HSE06 hybrid DFT gives a nearest-neighbor Ta(Sn)–Zn(Sn) pair in cassiterite (SnO₂) (charge +1, spin 1, about C1 symmetry, nucleus: Ta with 6 O at 1.86 to 2.09 Å, part of the defect, 4.9 Å from the atom with the most spin) (remark: transition-metal guests' couplings missed their lab check; the PAW potential made test molecules' isotropic parts too large; the isotropic part lacks core polarization; in a test radical the isotropic part was over 25% off the all-electron value) a tantalum-181 hyperfine A-tensor principal value closest to zero of -0.28 MHz, a ¹⁸¹Ta hyperfine matrix eigenvalue with the middle absolute value of -0.37 MHz and a principal ¹⁸¹Ta hyperfine coupling constant (largest in magnitude) of -0.54 MHz. HSE06 hybrid DFT gives a nearest-neighbor La(Zr)–Ta(Hf) pair in HfZrO₄ (space group Pc, monoclinic) (polar orthorhombic phase, Hf and Zr in alternate (001) planes, charge +1, spin 1/2, about C1 symmetry, nucleus: Ta with 7 O at 1.93 to 2.24 Å, part of the defect, 5.12 Å from the atom with the most spin) (remark: transition-metal guests' couplings missed their lab check; a lower, rearranged state exists; the PAW potential made test molecules' isotropic parts too large; the isotropic part lacks core polarization; in a test radical the isotropic part was over 25% off the all-electron value) a tantalum-181 hyperfine A-tensor principal value closest to zero of -0.75 MHz, a ¹⁸¹Ta hyperfine matrix eigenvalue with the middle absolute value of -1.09 MHz and a principal ¹⁸¹Ta hyperfine coupling constant (largest in magnitude) of -1.16 MHz. HSE06 hybrid DFT predicts that a nearest-neighbor N(O)–Ta(Zr) pair in monoclinic ZrO₂ (space group P2₁/c, monoclinic) (charge +1, spin 1/2, on the O site with 3 Zr at a mean 2.09 Å, about C1 symmetry, nucleus: Ta with 6 O at 1.93 to 2.20 Å and 1 N at 2.03 Å, part of the defect, 2.03 Å from the atom with the most spin) (remark: transition-metal guests' couplings missed their lab check; this charge is never the stable one; the PAW potential made test molecules' isotropic parts too large; the isotropic part lacks core polarization; in a test radical the isotropic part was over 25% off the all-electron value) has a tantalum-181 hyperfine A-tensor principal value closest to zero of -67.0 MHz, a ¹⁸¹Ta hyperfine matrix eigenvalue with the middle absolute value of -70.9 MHz and a principal ¹⁸¹Ta hyperfine coupling constant (largest in magnitude) of -79.1 MHz.